Computed values

Q: What does ωB97M-V//PBE0-D3(BJ) give for the gas-phase reaction InEt2(hmds) + H2O → InEt2(OH) + SiMe3(NHSiMe3) (hmds: bis(trimethylsilyl)amido) (remark: not checked against measurements; the saddle lies below the separated products; the reactants first form a complex; the barrier from the reactants' complex may be much higher)?
A: The activation enthalpy at 298 K (one step, from separated reactants) is -22.8 kJ/mol, the Gibbs energy of activation at 298 K and 1 bar (one step, from separated reactants) is 27 kJ/mol, the Gibbs energy of activation at 500 K and 1 bar (one step, from separated reactants) is 60 kJ/mol and the Gibbs energy of activation at 700 K and 1 bar (one step, from separated reactants) is 92 kJ/mol.

Q: What does PW6B95-D3(BJ)//ωB97X-D3(BJ) give for the gas-phase ligand exchange SiHCl3 + TiCl4 → SiCl4 + TiHCl3 (remark: not checked against measurements)?
A: The activation enthalpy at 298 K (from separated reactants, singlet path) is 115.6 kJ/mol.